compound	space group	functional	remark	top zone-centre optical mode [cm^-1]
TiSi2	Fm-3m	r2SCAN meta-GGA	without LO-TO splitting	314